DFT results

Compound	Space group	Case	Method	Remark	Local p-channel spin population (PAW-sphere projection) [electrons]
Si2N2O	Cmc21	interstitial H, charge 0, spin 1/2, about Cs symmetry, nucleus: O with 2 Si at 1.62 Å, 2.34 Å from the atom with the most spin	hybrid DFT (HSE06)	this charge is never the stable one	0.023
alpha-quartz SiO2	P3221	vanadium (V, which isn't a vacancy) on Si's site, charge 0, spin 1/2, about C2 symmetry, nucleus: O with 1 Si at 1.61 Å and 1 V at 1.77 Å, 1.77 Å from the atom with the most spin, mean of 2 alike	hybrid DFT (HSE06)	-	0.006
sapphire (alumina)	-	Nᵢ defect, charge 0, spin 1/2, about C1 symmetry, nucleus: N with 1 O at 1.31 Å and 3 Al at 1.87 to 2.04 Å, part of the defect and with the most spin	hybrid DFT (HSE06)	-	0.330
wurtzite AlN	P63mc	P on N's site, charge +1, spin 1/2, about C3v symmetry, nucleus: N with 4 Al at 1.85 to 1.91 Å, 3.11 Å from the atom with the most spin, mean of 3 alike	hybrid DFT (HSE06)	-	0.047
beta-Si3N4	P63/m	P on Si's site next to interstitial H, charge +1, spin 1/2, about C1 symmetry, nucleus: N with 1 P at 1.66 Å and 2 Si at 1.79 Å, 2.47 Å from the atom with the most spin	hybrid DFT (HSE06)	this charge is never the stable one	0.022
monoclinic gallium oxide	-	V_O–N_O pair, charge +2, spin 1/2, on the O site with 4 Ga at a mean 2.01 Å and the O site with 3 Ga at a mean 1.87 Å, about C1 symmetry, nucleus: O with 3 Ga at 1.82 to 1.99 Å, 2.57 Å from the atom with the most spin	hybrid DFT (HSE06)	-	0.050
monoclinic hafnium oxide	P2₁/c, No. 14	Ru_Hf defect, charge +1, spin 3/2, about C1 symmetry, nucleus: O with 1 Ru at 2.06 Å and 3 Hf at 2.20 to 2.43 Å, 2.06 Å from the atom with the most spin	hybrid DFT (HSE06)	-	0.065
m-zirconia	-	As_O defect, charge +2, spin 1/2, on the O site with 3 Zr at a mean 2.09 Å, about C1 symmetry, nucleus: O with 4 Zr at 2.14 to 2.31 Å, 2.81 Å from the atom with the most spin	hybrid DFT (HSE06)	this charge is never the stable one	0.029